Calculated properties

compound & space group & case & theory & remark & result & observed \\
\hline
monoclinic C₈H₁₈N₂Se₄ & C2/m, monoclinic & at the lattice parameters of C₈H₁₈N₂S₄ & optB88-vdW & - & hole effective mass (harmonic mean over directions) 3.275 m₀ & - \\
triclinic ordered AgGaS₁.₅Te₀.₂₅Se₀.₂₅ & P1, triclinic & - & DFT-PBEsol & - & hole effective mass (harmonic mean over directions) 0.283 m₀ & - \\
germanium-III & - & biaxially strained by +0.5% in the (001) plane & DFT-r2SCAN & - & hole effective mass (harmonic mean over directions) 0.307 m₀ & unstrained Ge (Fd-3m): hole mass = 0.35 m_e (300 K, density-of-states) \\
orthorhombic F₄MgPb & Cmcm, orthorhombic & - & DFT-r2SCAN & doubtful & hole effective mass (harmonic mean over directions) 2.234 m₀ & - \\
trigonal CdMgSe₆Zn₄ & P3m1, trigonal & ε_[11̄00] = -1.5%, uniaxial & DFT-r2SCAN & - & hole effective mass (harmonic mean over directions) 0.449 m₀; total energy per atom referenced to zero strain 1.177 meV per atom; axial stress under uniaxial loading (tensile positive) -0.960 GPa & - \\
AgHSe & Cc & - & WC & - & hole effective mass (harmonic mean over directions) 0.247 m₀; median optical excitation energy 3.688 eV & - \\
triclinic C₂H₆N₁₀O₂ & P1̄, triclinic & - & optB86b-vdW & doubtful & hole effective mass (harmonic mean over directions) 5.867 m₀ & - \\
Zr5SSe9 & P3m1 & - & rVV10 & doubtful: the gap is so narrow that the bands may be inverted & hole effective mass (harmonic mean over directions) 0.474 m₀ & - \\
In2Ga5P7 & R3m & - & DFT-PBEsol & - & hole effective mass (harmonic mean over directions) 0.267 m₀ & - \\
chalcopyrite BCuSe₂ & - & pressurized to 6 GPa & AM05 & - & hole effective mass (harmonic mean over directions) 0.354 m₀ & - \\
monoclinic calcium selenite & P2₁/c, monoclinic & biaxially strained by +0.75% in the (010) plane & DFT-r2SCAN & doubtful & hole effective mass (harmonic mean over directions) 3.642 m₀ & - \\
monoclinic AgLuSSe & C2/m, monoclinic & - & DFT-r2SCAN & - & hole effective mass (harmonic mean over directions) 0.384 m₀ & - \\
rhombohedral CuInO₆Si₂ & R3, rhombohedral & - & DFT-PBEsol & doubtful: the gap is so narrow that the bands may be inverted & hole effective mass (harmonic mean over directions) 3.709 m₀ & - \\
C8H16N2O8S2 & P-1 & at 1.5 GPa & r2SCAN+D3(BJ) & doubtful & hole effective mass (harmonic mean over directions) 6.303 m₀ & - \\
rutile tin dioxide & P4₂/mnm, tetragonal & - & WC & doubtful: the gap is so narrow that the bands may be inverted & hole effective mass (harmonic mean over directions) 1.471 m₀ & - \\
CS2 & Cmce & - & r2SCAN+D3(BJ) & doubtful & hole effective mass (harmonic mean over directions) 1.237 m₀ & - \\
trigonal F₆LiPtRb & P3̄1c, trigonal & - & SCAN+rVV10 & doubtful & hole effective mass (harmonic mean over directions) 7.374 m₀ & - \\
triclinic ordered Ba₀.₅Sr₀.₅HBr₂ & P1, triclinic & P1 configuration, 67% heteroatomic pairs & DFT (LDA) & - & hole effective mass (harmonic mean over directions) 3.594 m₀ & - \\
zinc-blende Si₀.₅Sn₀.₅ & - & biaxially strained by -0.75% in the (111) plane & PBEsol+SOC & - & hole effective mass (harmonic mean over directions) 0.077 m₀ & - \\
rhombohedral Cl₆In₂LaNa & R3, rhombohedral & - & DFT-HSE06 & doubtful & hole effective mass (harmonic mean over directions) 5.514 m₀ & - \\
Li2MoTe4 & I-42m & - & r2SCAN+rVV10 & doubtful: the gap is so narrow that the bands may be inverted & hole effective mass (harmonic mean over directions) 0.698 m₀ & - \\
skippenite (Bi₂Se₂Te) & - & ε_[0001] = +3.6%, uniaxial & BEEF-vdW & - & hole effective mass (harmonic mean over directions) 0.996 m₀; median optical excitation energy 2.361 eV; total energy per atom referenced to zero strain 1.270 meV per atom; axial stress under uniaxial loading (tensile positive) 0.358 GPa & - \\
RbZn2I5 & C2 & - & DFT-r2SCAN & - & hole effective mass (harmonic mean over directions) 1.064 m₀ & - \\
orthorhombic silver metasilicate & P2₁2₁2₁, orthorhombic & biaxially strained by +1.5% in the (001) plane & DFT-r2SCAN & - & hole effective mass (harmonic mean over directions) 2.005 m₀; total energy per atom referenced to zero strain 1.135 meV per atom; average of the two in-plane principal stresses (tension taken as positive) 0.966 GPa & - \\
monoclinic C₁₀H₄F₃NO₂S & P2₁/c, monoclinic & pressurized to 6 GPa & r2SCAN+D3(BJ) & doubtful & hole effective mass (harmonic mean over directions) 4.097 m₀ & - \\
tetragonal AsBaHMg & P4/nmm, tetragonal & - & DFT-PBEsol & - & hole effective mass (harmonic mean over directions) 0.400 m₀; isotropic shear modulus μ (Hill approximation) 26.05 GPa; Young's modulus (Voigt–Reuss–Hill average) 63.79 GPa; elastic modulus C11 96.05 GPa; elastic modulus C12 14.93 GPa & - \\
Sr2ZrHfO6 & Fm-3m & on the lattice of Sr2ZrTiO6 & LDA+U & doubtful & hole effective mass (harmonic mean over directions) 1.148 m₀ & - \\
2H-CuO₂Y & P6₃/mmc, hexagonal & - & DFT (LDA) & doubtful & hole effective mass (harmonic mean over directions) 1.586 m₀ & - \\
C8H8Br4 & P21/c & - & r2SCAN+SOC & - & hole effective mass (harmonic mean over directions) 1.498 m₀ & - \\
Ba2SnZr3O9 & P4/mmm & - & DFT-r2SCAN & doubtful & hole effective mass (harmonic mean over directions) 1.704 m₀ & - \\
Li2O & Pnma & -3% biaxial strain in the (100) plane & DFT-r2SCAN & doubtful & hole effective mass (harmonic mean over directions) 1.498 m₀ & - \\
8H-silicon carbide & - & - & DFT (LDA) & - & hole effective mass (harmonic mean over directions) 0.655 m₀ & SiC (α, hexagonal, P63mc): hole mass = 1 m_e \\